[transition-state theory on rev-vdW-DF2//r2SCAN+rVV10] a-HfO2 with a surface OH coverage of 6.7 per nm², reaction [C6H6N]* + MoO2Cl2 → Cl* + [C6H6N]MoO2Cl at a full inhibitor layer of aniline (bound by aniline + OH* → C6H6N* + H2O; 4.2 per nm²), in-plane cell area 1.19 nm², pressure of the gas 10 Pa (remark: not checked against measurements; an unconfirmed saddle; one patch of a glass that a learned potential made; with estimated vibrations): base-10 logarithm of the unimolecular rate constant from the adsorbed state in s⁻¹ at 400 °C = 4.7
[transition-state theory on rev-vdW-DF2//r2SCAN+rVV10] a-SiO2 with a surface OH coverage of 4.1 per nm², reaction O-[C3H9Si]* + Hf(MeCp)2Me(OMe) → O-Hf(MeCp)2(OMe)* + [C3H9Si]Me (Hf(MeCp)2Me(OMe) = methoxo(methyl)bis(methylcyclopentadienyl)hafnium) at a full inhibitor layer of (dimethylamino)trimethylsilane (bound by SiMe3(NMe2) + H* → SiC3H9* + C2H7N; 2.8 per nm²), in-plane cell area 1.45 nm², pressure of the gas 10 Pa (remark: not checked against measurements; from a constrained structure, not a true saddle; one patch of a glass that a learned potential made; the slab has a lower form; with estimated vibrations): base-10 logarithm of the unimolecular rate constant from the adsorbed state in s⁻¹ at 250 °C = -25.7
[transition-state theory on optB88-vdW//r2SCAN+rVV10] bare Cu(111), reaction HfCpCl3 → Hf(C5H5)Cl2* + Cl* (HfCpCl3 = trichloro(cyclopentadienyl)hafnium) at a full inhibitor layer of acetylacetone (enol) (bound by Hacac → C5H7O2* + ½ H2; 2.7 per nm²), 1.48 nm² cell, gas at 10 Pa (remark: not checked against measurements; a higher saddle may lie on the way; the inhibitors move aside, over an unknown barrier; with estimated vibrations): base-10 logarithm of the unimolecular rate constant from the adsorbed state in s⁻¹ at 250 °C = 1.2
[transition-state theory on rev-vdW-DF2//r2SCAN+rVV10] NH2/NH-terminated amorphous Si3N4 (4.3 NH2/nm², 4.3 NH/nm²), reaction N-H* + AlMe2(OiPr) → N-AlMe(OiPr)* + CH4 (AlMe2(OiPr) = isopropoxodimethylaluminium), in-plane cell area 1.16 nm², pressure of the gas 10 Pa (remark: this method missed its lab check on sticking probabilities; its edge-sharing tetrahedra may be unusually reactive; one patch of a glass that a learned potential made; the slab has a lower form; with estimated vibrations): base-10 logarithm of the unimolecular rate constant from the adsorbed state in s⁻¹ at 250 °C = 1.4
[transition-state theory on optB88-vdW//r2SCAN+rVV10] amorphous Al2O3 with 7.2 OH per nm², reaction O-[C4H12NSi]* + Mo(NMe2)4 → O-Mo(NMe2)3* + [C4H12NSi]NMe2 (Mo(NMe2)4 = tetrakis(dimethylamido)molybdenum) at a full inhibitor layer of bis(dimethylamino)dimethylsilane (bound by SiMe2(NMe2)2 + H* → SiC4H12N* + C2H7N; 1.8 per nm²), less one molecule per cell,, 1.11 nm² cell, gas at 10 Pa (remark: not checked against measurements; from a constrained structure, not a true saddle; its electronic state is in doubt; one patch of a glass that a learned potential made; the slab has a lower form; the true top may be higher; with estimated vibrations): base-10 logarithm of the unimolecular rate constant from the adsorbed state in s⁻¹ at 250 °C = -11.9
[transition-state theory on rev-vdW-DF2//r2SCAN+rVV10] pristine Ru(0001), reaction [C6H5N]H* + Hf(NMe2)4 → [C6H5N]Hf(NMe2)3* + HNMe2 (Hf(NMe2)4 = tetrakis(dimethylamido)hafnium) at a full inhibitor layer of aniline (bound by aniline → C6H6N* + ½ H2; 1.9 per nm²), in-plane cell area 1.57 nm², pressure of the gas 10 Pa (remark: not checked against measurements; with estimated vibrations): base-10 logarithm of the unimolecular rate constant from the adsorbed state in s⁻¹ at 250 °C = 7.4
[transition-state theory on optB88-vdW//r2SCAN+rVV10] pristine W(110), reaction Hf(NMe2)4 → Hf(NMe2)3* + NMe2* (Hf(NMe2)4 = tetrakis(dimethylamido)hafnium) at a full inhibitor layer of chlorotrimethylsilane (bound by SiMe3Cl → SiC3H9* + Cl*; 2.0 per nm²), in-plane cell area 1.48 nm², pressure of the gas 10 Pa (remark: not checked against measurements; from a constrained structure, not a true saddle; the inhibitors move aside, over an unknown barrier; with estimated vibrations): base-10 logarithm of the unimolecular rate constant from the adsorbed state in s⁻¹ at 250 °C = -0.1